Computed values

| compound | symmetry | system | functional | remark | result | experiment |
|---|---|---|---|---|---|---|
| Ba3HfF10 | #63 | barium-site potassium (K_Ba), Wyckoff 4c, x = 0, y = 0.11, z = 0.25 | r2SCAN with HSE06 band edges | further charges may be stable | (0/1-) acceptor level above the valence band 2.57 eV; (0/1-) acceptor level below the conduction band 6.38 eV | - |
| AgCuCdSiSe4 | I-4 | Mg on Cu's site | HSE06 | - | (1+/0) donor level above the valence band 1.36 eV; (1+/0) donor level below the conduction band 0.01 eV | - |
| wurtzite AlN | P63mc | Zn on Al's site next to a vacancy of N | r²SCAN | at or just beyond a band edge in HSE06 | (2-/3-) triple acceptor level above the valence band 5.16 eV | - |
| Zr2ON2 | P1 | F on O's site, site 1a at 0.02 0.75 0.03 | r2SCAN with HSE06 band edges | - | (1+/0) donor level above the valence band 2.64 eV; (1+/0) donor level below the conduction band 0.01 eV | - |
| Sr3GeO | #62 | strontium-site lanthanum (La_Sr), Wyckoff 4c, x = 0.01, y = 0.25, z = 0.06 | r2SCAN+rVV10 with HSE06 band edges | - | (1+/0) donor level above the valence band 0.73 eV; (1+/0) donor level below the conduction band 0.01 eV | - |
| Ca2Ge | Pnma | interstitial Ca | HSE06 | further charges may be stable | (2+/1+) double donor level above the valence band 0.71 eV; (2+/1+) double donor level below the conduction band 0.03 eV; (1+/0) donor level above the valence band 0.74 eV; (1+/0) donor level below the conduction band 0.00 eV | - |
| Cu2ZnIn2S5 | #8 | antisite indium on the zinc sublattice (In_Zn) | HSE06 | - | (1+/0) donor level above the valence band 1.14 eV; (1+/0) donor level below the conduction band 0.02 eV | - |
| θ-aluminum oxide | - | aluminum-site magnesium (Mg_Al) | HSE06 | - | (1+/0) donor level above the valence band 0.18 eV; (1+/0) donor level below the conduction band 6.39 eV; (0/1-) acceptor level above the valence band 0.57 eV; (0/1-) acceptor level below the conduction band 6.00 eV | Al2O3 (sapphire, R-3c): defect level above the valence band = 0.7 eV (single crystal, for Mg, 220 to 300 K, acceptor, thermal energy to free trapped hole, compensated crystals after UV excitation, thermal recombination kinetics) |